monoclinic Cs3LaBr6 [C2/c] / r2SCAN+rVV10 / valence-band separation E_v1 − E_v2 0.00 eV